With r2SCAN, we obtain for Au5In6Sb4 in P1 a lattice constant a of 4.609 Å, a lattice constant b of 8.034 Å and a lattice constant c of 10.88 Å. Calculations on the point defect S_O (next to 1 Ir) in IrLa2O5 in I-4 (1 in 20) with r2SCAN+D3(BJ) yield a density of states within about 0.4 eV of the Fermi level of 0.191 states/eV per atom, a net spin moment of the cell of 0.000 μB and a largest spin moment on one atom of 1.264 μB. With PBEsol, we obtain for Ge substituting for Si (9-fold site) in LaPd6Si4 in P-6m2 (1 in 12) a substitution energy of 0.54 eV. Calculations on Ba4Bi3Li4Sb in I4mm with SevenNet-0 (machine-learned potential) yield a bulk modulus of 31 GPa. With BEEF-vdW, we obtain for Mo substituting for W (site 1 of 3) in TaW3S5Se3 in P3m1 (1 in 9) a density of states within about 0.4 eV of the Fermi level of 0.193 states/eV per atom. Calculations on Al2CuNi(110) in P4/mmm (6.1 Å film) with HSE06 (remark: doubtful: it includes the strain energy of another functional's geometry) yield a surface energy of 1.39 J/m². Calculations on ordered Zr0.75Ti0.25CoNiZn in I-42m with BEEF-vdW (remark: doubtful: it includes the strain energy of another functional's geometry) yield an energy of formation of -0.32 eV per atom. Calculations on ordered Sn0.2Ge0.8 in I4_1/a with LDA yield a density of states within about 0.2 eV of the Fermi level of 0.018 states/eV per atom. Calculations on As16Cd7Mn in C2 (middle pair) with HSE06 yield a net spin moment of the cell of 10 μB, a largest spin moment on one atom of 4.604 μB and an interaction energy of the pair (negative for attraction) of -0.015 eV. With r2SCAN+rVV10, we obtain for a neutral O vacancy (site 4 of 4) in MgMnVP2O8F2 in P-1 (30-atom cell, from the pure elements) a defect formation energy of 4.68 eV. With r2SCAN-L, we obtain for NbSnTa in I4mm a density of states within about 0.2 eV of the Fermi level of 0.450 states/eV per atom and a mean Fermi velocity of 4.507 10⁵ m/s. With LDA, we obtain for FeTaZr2(110) in P4mm (8.8 Å film) (remark: doubtful: it includes the strain energy of another functional's geometry) a surface energy of 2.18 J/m². With r2SCAN, we obtain for the neutral point defect Sr_i in CuGeSr in P6_3/mmc (24-atom cell) a density of states within about 0.4 eV of the Fermi level of 0.406 states/eV per atom. With PET-MAD-S 1.6+D3(BJ) (machine-learned potential), we obtain for AtIN2Zr2 in C2/c a shear modulus (Hill average) of 25.38 GPa, a Young's modulus (Hill average) of 62.23 GPa, a highest zone-centre vibration of the computed cell of 717.6 cm⁻¹, an energy of mixing from ZrNAt and ZrNI in the Pmmn structure of 8.220 meV/atom and a Poisson's ratio (Hill average) of 0.226. Calculations on an ultrathin sheet of Se10Sn2Ti2Zr with HSEsol yield a calculated widest gap near the Fermi level of 0.916 eV and a calculated gap between filled and empty levels of 0.916 eV. Calculations on LaLuO6Sc2 in Imm2 with DD-r2SCANH yield a calculated widest gap near the Fermi level of 6.420 eV and a calculated gap between filled and empty levels of 6.420 eV. Calculations on Al3As5BGa in Imm2 with PET-MAD-S 1.6 (machine-learned potential) yield a volume of 21.0 Å³ per atom. Calculations on the point defect Sn_Sb in a sheet of BiSbSeTe2 (1 in 7) with WC yield an electron affinity of 4.77 eV. Calculations on a neutral Pt-on-Sc antisite (site 2 of 2) in Sc3HfPt12 in P4/mmm (32-atom cell, from the pure elements) with rMS-RPBEl (remark: doubtful: it includes the strain energy of another functional's geometry) yield a defect formation energy of 4.94 eV. Calculations on Cl2Cs2F2Pb(100) in I4/mmm (9.7 Å film) with HSE06 yield an ionization potential of 6.03 eV. Calculations on the neutral point defect Va_Zn in La6RhZn2 in P-62m (27-atom cell) with vdW-DF2 yield a density of states within about 0.4 eV of the Fermi level of 1.323 states/eV per atom. With r2SCAN+SOC, we obtain for the neutral point defect H_i in IrSi3Th in I4mm (25-atom cell) a density of states within about 0.4 eV of the Fermi level of 0.337 states/eV per atom. Calculations on the point defect Ag_Zn in ordered Rb2Cd0.5Zn0.5Sn in C2/m (1 in 4) with DSH yield a calculated widest gap near the Fermi level of 0.269 eV and a largest spin moment on one atom of 0.159 μB. Calculations on the neutral point defect Va_Ca in Ca3Ge4Ir4 in I-43m (33-atom cell) with r2SCAN yield a mean outward shift of the defect site's first shell of neighbours of -0.033 Å and a largest shift of a host atom of 0.451 Å. Calculations on the point defect Li_Mg (site 1 of 3) in Ga3Mg3Zr2 in Pmmm (1 in 12) with MACE-MPA-0 (machine-learned potential) yield a substitution energy of 0.09 eV. With PBEsol, we obtain for the (100) surface of CrRh2Co in I4/mmm (5.6 Å film) (remark: doubtful) a net moment of 0.51 μB per atom. Experiment gives undoped MgGeP2 (sphalerite, F-43m) a band gap of 2.0 eV. With HSE06, we obtain for Pd substituting for Ge in MgGeP2 in I-42d (1 in 10) a calculated widest gap near the Fermi level of 0.722 eV and a calculated gap between filled and empty levels of 0.000 eV. With r2SCAN, we obtain for Ge3HfLa(11-20) in P6_3/mmc (9.6 Å film) a density of states within about 0.2 eV of the Fermi level of 0.385 states/eV per atom. Calculations on B2Pd2Pt in C2 with r2SCAN yield a density of 11.74 g/cm³, a mean distance to the nearest neighbour of 2.142 Å, a lattice constant a of 9.081 Å, a lattice constant b of 5.744 Å, a lattice constant c of 5.402 Å and a β of the conventional cell of 120.4 °. With PBEsol+DMFT, we obtain for Fe3InSn2 in Cmmm (remark: not the ground state) a largest lasting moment of a d shell in the paramagnet of 1.692 μB, a largest instantaneous moment of a d shell of 2.257 μB and a mass enhancement of the quasiparticles of 4.429. With HISS, we obtain for a (110) film of NbRh2Al (about 8 Å thick) a work function of 4.57 eV. Experiment gives InSe (R3m) a band gap of 1.32 eV (rhombohedral, indirect). Calculations on gamma-InSe in R3m with DD-RSH-CAM yield a calculated widest gap near the Fermi level of 1.371 eV and a calculated gap between filled and empty levels of 1.371 eV.